DFT results

Calculations on interstitial Ta (Ta<sub>i</sub>) in α-aluminum oxide in R-3c, no. 167 (charge +3, atom: Ta with 6 O at 1.90 to 2.31 Å, part of the defect) with PBEsol ΔSCF on r²SCAN geometries (remark: such values missed their lab check, which had only other elements; the frozen core may make Ta's shifts 10 to 20% too large) yield a Ta 4f core-level shift with respect to Ta_Al in the +2 charge state of -2.13 eV.
With r²SCAN ΔSCF, we obtain for a Ta atom (bonded to 2 O at 2.07 to 2.11 Å, 4 N at 2.12 to 2.52 Å and 1 Ta at 2.78 Å; bonded to the added O; in the electrode's outer plane) at O on N's site (in the electrode's outer plane) in a stack of TaN(001)/monoclinic HfO<sub>2</sub>(001)/TaN(001) (remark: atoms' shifts narrowly missed their lab check; one small model of the interface; the stack has a lower, rebuilt form) a ΔE<sub>B</sub>(Ta 4f) relative to the same atom in the defect-free system of 0.11 eV.
With PBEsol ΔSCF on r²SCAN geometries, we obtain for Ta on Sn's site next to Zn on Sn's site in rutile SnO2 in P42/mnm (charge -1, atom: Ta with 6 O at 1.88 to 2.10 Å, part of the defect) (remark: such values missed their lab check, which had only other elements; the frozen core may make Ta's shifts 10 to 20% too large) a Ta 4f core-level shift with respect to Ta_Sn in the +1 charge state of -1.13 eV.
With r²SCAN ΔSCF, we obtain for interstitial Ta (Ta<sub>i</sub>) in baddeleyite-type hafnia (charge +1, atom: Ta with 7 O at 2.08 to 2.40 Å and 3 Hf at 2.57 to 2.83 Å, part of the defect) (remark: such values missed their lab check, which had only other elements; the frozen core may make Ta's shifts 10 to 20% too large) a Ta 4f core-level shift with respect to Ta_Hf in the +1 charge state of -4.33 eV, a Ta 4f initial-state CLS vs. Ta_Hf (q = +1) of -3.70 eV and a Ta 4f XPS shift due to final-state effects (referenced to tantalum substituting for hafnium in the +1 charge state) of -0.63 eV.